{"compound": "an extra Cu atom in amorphous Hf2Si2O5N2", "system": "charge -1, mean over cells' lowest sites", "method": "DFT (r2SCAN)", "remark": "a learned potential made the glass", "Bader charge of Cu [e]": 0.19, "total magnetization [μ_B]": 0}
{"compound": "non-crystalline InGaZnO4 carrying 6.9 OH per nm² of surface", "system": "surface Ga atom (bonded to 4 O, and to S of the adsorbate; 2.4 Å below the adsorbate-free surface's top heavy atom) beside intact adsorbed EtSH, adsorption density 0.86 nm⁻²", "method": "HSE06 ΔSCF on r2SCAN+rVV10 geometries", "remark": "its lab check passed, but had no case like this; one small patch, and a learned potential made the glass; the surface is metastable, as it has a lower form", "binding energy offset of the gallium 2p3/2 photoemission peak from the substrate's own peak [eV]": 0.51}
{"compound": "pair of neutral Ca and Ti atoms in vacuum", "system": "lowest-energy electronic solution found", "method": "scalar-relativistic r2SCAN", "highest occupied molecular orbital (HOMO) energy at r = 1.1 Å [eV]": -3.54, "highest occupied molecular orbital (HOMO) energy at r = 1.2 Å [eV]": -2.85, "highest occupied molecular orbital (HOMO) energy at r = 1.3 Å [eV]": -2.43, "highest occupied molecular orbital (HOMO) energy at r = 1.4 Å [eV]": -2.20, "highest occupied molecular orbital (HOMO) energy at r = 1.5 Å [eV]": -2.11, "highest occupied molecular orbital (HOMO) energy at r = 1.6 Å [eV]": -2.11}
{"compound": "gaseous Pt(MeCp)Me", "system": "name: methyl(methylcyclopentadienyl)platinum", "method": "ωB97M-V//ωB97X-D3(BJ)", "remark": "a ground state's spin is unsure", "S–T gap E_triplet − E_singlet (without ZPVE) [eV]": 0.14}
{"compound": "polar orthorhombic (Pca21) HfO2 with Al on 6.25% of the cation sites and compensating vacancies on 1.56% of the O sites", "system": "(111) epitaxial film, biaxial strain of 0%, alloy modelled by one Hf30Al2O63 SQS, spatially uniform switching by oxygen transit through the metal planes, via Pbcm", "method": "r2SCAN+rVV10", "remark": "this method missed its lab check; real films switch at far lower fields", "ideal coercive field from the steepest point of the switching energy profile, forward [MV/cm]": 19.1, "ideal coercive field from the steepest point of the switching energy profile, backward [MV/cm]": 16.8}
{"compound": "α-quartz SiO2", "space_group": "P3221", "system": "Cu on Si's site, charge +1, spin 2, about C2 symmetry, nucleus: O with 2 Si at 1.59 to 1.63 Å, 4.29 Å from the atom with the most spin, mean of 2 alike", "method": "hybrid DFT (HSE06)", "remark": "a lower, rearranged state exists", "smallest-magnitude principal value of the ¹⁷O hyperfine tensor [MHz]": 1.70, "¹⁷O A-tensor eigenvalue of intermediate magnitude [MHz]": 1.84, "¹⁷O A-tensor eigenvalue of largest magnitude [MHz]": -5.78, "core-polarization contribution to the ¹⁷O isotropic hyperfine coupling constant [MHz]": 2.03}
{"compound": "clean RuAl(110)", "system": "surface Ru atom (bonded to 6 Al and 4 Ru, and to Si and Cl of the adsorbate; 0.2 Å above the adsorbate-free surface's top heavy atom) beside reacted SiHCl3 (split into Cl2Si (on Ru), H (on Ru) and Cl (on Al and Ru)), adsorption density 1.00 nm⁻²", "method": "r2SCAN ΔSCF on r2SCAN+rVV10 geometries", "remark": "its lab check passed, but had no case like this; its calibration, in a metal, may not carry over; other products may be lower", "Ru 3d5/2 core-level binding energy (CLBE, Fermi-level reference, aligned to one measured peak) [eV]": 278.98}
{"compound": "MoOBr4 adsorbate on Mo3Si(110), Si-terminated", "method": "rev-vdW-DF2", "minimum adsorbate–surface Mo–Si distance [Å]": 2.54, "shortest Mo(adsorbate)–Mo(surface) bond length [Å]": 2.55, "minimum adsorbate–surface Br–Mo distance [Å]": 2.62, "minimum adsorbate–surface Br–Si distance [Å]": 2.37, "minimum adsorbate–surface O–Si distance [Å]": 1.70, "minimum adsorbate–surface O–Mo distance [Å]": 2.15}
{"compound": "4H-SiC(0001), with one H on each top Si atom, after replacing 9.2 H per nm² by F", "system": "removal of one surface atom as CF4(g), 0.98 nm² cell", "method": "rev-vdW-DF2//r2SCAN+rVV10", "remark": "not checked against measurements; a rebuilt layer, which a real surface needn't reach; an upper bound; on the hexagonally stacked one of this polytype's two terraces", "energy cost of removal at the easiest site found, with any ligands abstracted from the surface [eV]": 14.36}
{"compound": "reaction O2* → 2 O* on Ru(0001) precovered with 1.3 dmbd per nm²", "system": "1.59 nm² cell, dmbd: 2,3-dimethylbutadiene", "method": "rev-vdW-DF2", "remark": "not checked against measurements; an adsorbed state may be short-lived", "ΔE of reaction with adsorbates at infinite separation [eV]": -3.92}
{"compound": "plasma-free, thermal ALD of MnP-type RhSi on its own Si-terminated (011) face (indexed with b < a < c), dosing RhH(PF3)4 before SiH4", "system": "doses: 10 Pa for 2 s then 100 Pa for 10 s, with 5 s purges", "method": "a mean-field microkinetic model on r2SCAN+rVV10//rev-vdW-DF2 (worse than guessing on published processes)", "remark": "this model missed its lab check; growth from the precursor alone may be false; no growth of RhSi, with solid SiP favoured; that may be false, as this functional puts deposition too far uphill", "net number of Rh atoms deposited per unit area per cycle at 100 °C [atoms/nm²]": 0.00, "net number of Si atoms deposited per unit area per cycle at 100 °C [atoms/nm²]": 0.00, "net number of Rh atoms deposited per unit area per cycle at 200 °C [atoms/nm²]": 0.00, "net number of Si atoms deposited per unit area per cycle at 200 °C [atoms/nm²]": 0.00}
{"compound": "perovskite compound CaTiO3", "system": "single-domain Pnma film, (001) epitaxy, isotropic in-plane strain 0%, pseudocubic b ≥ a, lattice vectors held fixed, 0 K", "method": "DFT (PBEsol)", "remark": "the same calculation in r2SCAN+rVV10 missed its lab check; a very soft mode makes the permittivity uncertain normal to the film; functionals disagree over twofold along one direction; r2SCAN+rVV10 overestimates undoped CaTiO3's permittivity", "smallest eigenvalue of the static dielectric tensor": 640, "median eigenvalue of the static permittivity tensor εs": 1060, "static dielectric constant εs (largest principal component)": 1600}
{"compound": "hydroxylated m-ZrO2(-111) surface (4.5 bridging OH/nm²)", "system": "MoO2Cl2 adsorbed on a full inhibitor layer of acetic acid (bound by AcOH + OH* → C2H3O2* + H2O; 4.5 per nm²), less one molecule per cell,, 1.33 nm² supercell", "method": "transition-state theory on optB88-vdW//r2SCAN+rVV10", "remark": "not checked against measurements; with estimated vibrations", "Arrhenius Ea for molecular desorption at 400 °C [eV]": 1.87, "log10 of the rate constant for non-dissociative desorption in s⁻¹ at 250 °C": 0.5, "log10 of the rate constant for non-dissociative desorption in s⁻¹ at 400 °C": 4.6, "log10 of the rate constant for non-dissociative desorption in s⁻¹ at 550 °C": 7.1}
{"compound": "Si", "system": "Cr_{i}-C_{Si} complex, charge-state-specific ground-state geometry", "method": "DD-r2SCAN", "remark": "the pair may not be bound", "charge-state +1 relaxation volume, Fermi level pinned to the valence band edge [Å^3]": -14.7, "relaxation volume (charge state +1, electron reservoir at the CBM) [Å^3]": -17.4, "minimum dE_f/dε over defect orientations for biaxial tensile strain in the (001) plane, q = +1, EF at the VBM [meV/%]": 97, "maximum dE_f/dε over defect orientations for biaxial tensile strain in the (001) plane, q = +1, EF at the VBM [meV/%]": 150, "rate of change of the formation energy with uniaxial-stress tensile strain along [110], q = +1, Fermi energy at the valence band edge, lowest value over orientations [meV/%]": 45, "maximum strain derivative of the defect formation energy over orientations, uniaxial tension along [110], charge state +1, Fermi level at the VBM [meV/%]": 85}
{"compound": "reaction MoF6* + SiH3* → MoF5* + SiH3F* on Si-terminated hexagonal MoSi2(10-11)", "method": "rev-vdW-DF2", "remark": "this method puts whole depositions too far uphill; the surface itself rearranges", "ΔE of reaction with adsorbates at infinite separation [eV]": -0.26}
{"compound": "W(CH3)6 adsorbed on the W(110) surface", "method": "detailed balance with unit sticking on r2SCAN+rVV10//rev-vdW-DF2", "remark": "the same calculation in rev-vdW-DF2 missed its lab check on binding energies", "log10 of the rate constant for desorption in s⁻¹ at 200 °C": 5.2, "log10 of the rate constant for desorption in s⁻¹ at 300 °C": 7.1, "log10 of the rate constant for desorption in s⁻¹ at 400 °C": 8.4}